Computed values

Crystal	Case	Method	Remark	Result
2×1-reconstructed clean Si(001) surface at −3.0% biaxial in-plane strain	reaction C (adatom) + Si (top layer) → C (top layer) + Si (adatom) (an adatom's exchange into the top layer), 2.22 nm² cell	rev-vdW-DF2//r2SCAN+rVV10	not checked against measurements	activation barrier 0.99 eV; reverse barrier 1.55 eV
anatase TiO₂(001) ALD starting surface with 4.7 terminal hydroxyls (OH) per nm²	reaction O-H* + SiCl4 → O-SiCl3* + HCl (first ligand exchange), 1.28 nm² cell	HSE06-D3(BJ)//r2SCAN+rVV10	r2SCAN+rVV10 missed its lab check on barriers; a lower path may exist; a more strongly bound state lies off this path; the saddle covers only part of the step	activation barrier (from the adsorbed state) 0.79 eV; overall barrier (largest rise from any state to a later one, desorption included) 0.79 eV
amorphous SiO2 with 4.1 OH per nm²	reaction MeSH → SMe* + H* (by S-H scission, opening one of the surface's Si-O bonds; MeSH = methanethiol), 1.45 nm² cell	r2SCAN+rVV10	this method missed its lab check on barriers; a lower path may exist; one patch of a glass that a learned potential made; the slab has a lower form	activation barrier (from the adsorbed state) 1.75 eV; transition-state energy (relative to the separated reactants) 1.07 eV
clean (110) surface of GaSb	reaction Mg (adatom) + Ga (top layer) → Mg (top layer) + Ga (adatom) (an adatom's exchange into the top layer), 1.58 nm² cell	rev-vdW-DF2//r2SCAN+rVV10	not checked against measurements	activation barrier 0.65 eV; reverse barrier 0.51 eV; overall barrier (largest rise from any state to a later one) 0.68 eV
bare Si₀.₂₅Ge₀.₇₅(001)-2×1 surface	reaction GeH4(g) → GeH3* + H* (dissociative adsorption) at the two atoms of one dimer (bare Si and bare Si), 2.51 nm² cell	HSE06-D3(BJ)//r2SCAN+rVV10	r2SCAN+rVV10 missed its lab check on barriers; one random arrangement of the alloy	activation barrier (from the adsorbed state) 0.34 eV; transition-state energy (relative to the separated reactants) -0.12 eV; reverse barrier 2.26 eV
clean Si(001)-(2×1)	reaction Si3H8(g) → SiH(SiH3)2* + H* (dissociative adsorption; SiH(SiH3)2 goes to the Ge atom and H to the Si atom) at the two atoms of one dimer (bare Si and bare Ge), 2.36 nm² cell	rev-vdW-DF2//r2SCAN+rVV10	r2SCAN+rVV10 missed its lab check on barriers	activation barrier (from the adsorbed state) 0.39 eV; transition-state energy (relative to the separated reactants) -0.44 eV; reverse barrier 1.78 eV; overall barrier (largest rise from any state to a later one) 0.39 eV
bare Cu(111) surface	reaction HfCl4 → HfCl3* + Cl* at a full inhibitor layer of acetylacetone (enol) (bound by Hacac → C5H7O2* + ½ H2; 2.7 per nm²), less one molecule per cell,, 1.48 nm² cell	r2SCAN+rVV10	not checked against measurements; its electronic state is in doubt	activation barrier (from the adsorbed state) 0.96 eV
a-Al₂O₃ with a surface OH coverage of 7.2 per nm²	reaction WF6 → WF5* + F*, 1.11 nm² cell	r2SCAN+rVV10	this method missed its lab check on barriers; a higher saddle may lie on the way; includes a surface proton's move; one patch of a glass that a learned potential made; other bonds change too; the saddle may be that of another motion; the slab has a lower form	activation barrier (from the adsorbed state) 0.51 eV